Calculated properties

Within DFT (PBEsol), the (100) surface of Fe2Co5Si (Pbam) (4.8 Å film) is found to have a workfunction of 4.42 eV.

Within BLYP, the Zn_In defect in PdAu2In (#119) (1 in 8) (remark: doubtful: it includes the strain energy of another functional's geometry) is found to have a substitution energy E_sub of -0.20 eV.

La2Fe3 (10-10) (#164) (3.5 Å film) was studied in hybrid DFT (HSE06), where its electronic density of states near the Fermi level (within about 0.2 eV) equals 0.393 states/eV per atom, its spin polarization around the Fermi energy equals -11.18 % and its largest on-site spin moment equals 2.737 Bohr magnetons.

The neutral V_Ta defect in TaFe (#221) (32-atom cell, Ta-rich) was studied in DFT (PBEsol), where its defect formation enthalpy ΔH_f equals 2.66 eV.

Within DFT (r2SCAN), the neutral V_Hf defect in ScHfPt4In2 (#187) (32-atom cell, from the pure elements) is found to have a defect formation enthalpy ΔH_f of 3.88 eV.

Within r2SCAN+SOC, WAl5 (P6322) is found to have an electronic density of states near the Fermi level (within about 0.4 eV) of 0.186 states/eV per atom.

Within r2SCAN+rVV10, K2CaSn2S4 (C2/m) is found to have an electron effective mass of 0.44 m₀.

The Ge_Al defect (10-fold site) in Hf2TiRh2NiAl3 (#38) (1 in 9) was studied in DFT (r2SCAN), where its electronic density of states near the Fermi level (within about 0.4 eV) equals 0.430 states/eV per atom.

Within PET-MAD-S 1.6 (machine-learned potential), ordered In0.8Al0.2As0.4Sb0.6 (#44) is found to have a bulk modulus B_0 of 49 GPa.

Within hybrid DFT (HSE06), a neutral Se interstitial in Li2MnSnSe4 (I-4) (32-atom cell) is found to have a computed largest gap near E_F of 1.658 eV, a computed energy gap between occupied and unoccupied states of 1.658 eV, a M_tot per cell of 0.000 Bohr magnetons and a largest on-site spin moment of 4.479 Bohr magnetons. Experimentally, undoped Li2MnSnSe4 (orthorhombic) has a band gap of 2.03 eV.

AgInBi (001) (#71) (11.7 Å film) was studied in DFT (LDA) (remark: doubtful), where its electronic density of states near the Fermi level (within about 0.2 eV) equals 0.576 states/eV per atom.

Within DFT (r2SCAN), TaMo (#139) is found to have a cell parameter a of 4.540 Å and a cell length c of 12.95 Å.